Computed values

compound & case & method & remark & result \\
\hline
reaction IrCp(CO)2* → Ir(cyclo[CCHCHCHCH])(CO)2* + H* on Ir(211) & - & rev-vdW-DF2 & this method missed its lab check; a pose with a barely broken bond is lower; it probably has a faster way to split & barrier height from the adsorbed reactant to the transition state 0.72 eV \\
reaction WO(Cp)* → WO* + (Cp)* on W(110) & - & rev-vdW-DF2 & this method missed its lab check & barrier height from the adsorbed reactant to the transition state 0.90 eV \\
surface dissociation step Al(CH₃)F₂* + * → Al(CH₃)F* + F* on Al/Co-terminated CoAl(110) & - & r2SCAN+rVV10//rev-vdW-DF2 & the same calculation in rev-vdW-DF2 missed its lab check; the slab's lower magnetic state isn't used & barrier height from the adsorbed reactant to the transition state 0.49 eV; saddle-point energy with respect to the gaseous reactant -1.37 eV \\
the reaction RhO(acac)* → RhO* + acac* on Rh(211) & acac: acetylacetonate & optB88-vdW//rev-vdW-DF2 & the same calculation in rev-vdW-DF2 missed its lab check & barrier height from the adsorbed reactant to the transition state 0.31 eV \\